{"formula": "few-layer WSe2 (N = 4, stacking order AbA BcB AbA BcB)", "case": "sites labeled bottom to top, uppercase for anions and lowercase for cations", "xc": "optB86b-vdW", "remark": "not checked against measurements; sensitive to the choice of valence shells", "interlayer binding energy (per interface) [meV/Å²]": 24.79}